Simulation summary

According to PBEsol on HSE06 geometries, Cl on O's site next to interstitial O in alpha-Al2O3 (R-3c) (charge 0, spin 1/2, about C1 symmetry, nucleus: Al with 7 O at 1.87 to 2.18 Å, 1.95 Å from the atom with the most spin) (remark: this charge is never the stable one) has a ²⁷Al nuclear quadrupole coupling constant (NQCC) of 2.69 MHz and a local spin population from Voronoi analysis of -0.004 electrons. At the r2SCAN level, an O atom (bonded to 3 Ga; 3.68 Å from the defect) at interstitial H (charge +1; as a hydroxyl; nearest metals Ga at 2.4 Å, Ga at 2.4 Å, Ga at 2.8 Å, Ga at 3.0 Å and Ga at 3.3 Å) in Ga2O3 (amorphous) (remark: not checked against measurements; a learned potential made the glass; without the cell's charged background, about 0.2 eV higher per unit of positive charge; with the core hole its sign may differ) shows an O 1s binding energy shift in the initial-state approximation, relative to the O mean in the pristine film of 0.18 eV and an O 1s binding energy shift in the initial-state approximation, relative to the same atom without the defect of 0.19 eV. According to r2SCAN, interstitial He at the 90° Shockley partial in Ge (Fd-3m) (Burgers vector 1/6⟨112⟩, line along ⟨110⟩, glide plane (111), core structure: glide set, with the double-period reconstruction, one defect per 16.1 Å of line) has a nearest-neighbor distance of He in bulk, q = 0 of 2.51 Å, a q_Löwdin(He), bulk, defect charge 0 of 0.05 e and a relaxation volume in the bulk, charge state 0 of 4.7 Å³. According to PBEsol ΔSCF on r²SCAN+rVV10 geometries, a surface Co atom (bonded to 9 Co, and to Cl and W of the adsorbate; 0.1 Å above the adsorbate-free surface's top heavy atom; one of 2 alike) beside reacted WOCl4 (split into Cl3OW (on Co) and Cl (on Co)) on bare Co(0001) (coverage 1.19 per nm²) (remark: its lab check passed, but had no case like this; other products may be lower; about the mean of a spin-split line) has a Co 2p3/2 BE shift from the substrate signal of -0.24 eV. At the HSE06 on r²SCAN geometries level, an O atom (bonded to 1 In and 2 Ga; 3.47 Å from the defect) at an O vacancy holding two H (charge +2; as one H on metal and a hydroxyl; the missing O was bonded to 1 In, 1 Ga and 1 Zn; nearest metals Zn at 1.9 Å, Ga at 1.9 Å, In at 2.3 Å, Ga at 3.3 Å and In at 3.7 Å) in amorphous In-Ga-Zn oxide (In:Ga:Zn = 3:2:1) (remark: such values missed their lab check; a learned potential made the glass) shows a nuclear quadrupole coupling constant C_Q of ¹⁷O of 5.80 MHz. At the r²SCAN + T-matrix and Boltzmann transport level, fluorine at an interstitial site in 4H-SiC (P63mc, #186) (4H phase, defects with charge +1, ignoring phonon scattering by free carriers, mean over crystal directions) (remark: this method missed its lab check on dopants that give free carriers; the defect's scattering is probably a little low; rough, as an atom is too loosely held to be harmonic) shows a defect density required to reduce the lattice thermal conductivity by 10% at room temperature of 8.9e+18 cm⁻³ and a defect density required to reduce the lattice thermal conductivity by 50% at room temperature of 1.6e+20 cm⁻³. According to CCSD(T)//ωB97X-D3(BJ), the gas-phase dissociation InMe3(OMe2) → InMe2(OMe2) + CH3 (remark: not checked against measurements) has a D_0 of 2.84 eV. According to r²SCAN+rVV10, the band of the C-H stretch of CH bonded to three Si (one mode per cell) at the reacting site before the step Cl* + H* → HCl(g) (at the two atoms of one dimer (Si-Cl and C-H)) on otherwise bare Si(001)-2×1 (supercell cross-section 2.4 nm²) has a harm. freq. of 2998 cm^-1, an anharmonicity-corrected wavenumber (Morse model) of 2865 cm^-1 and a harmonic wavenumber with deuterium substituted for hydrogen of 2200 cm^-1.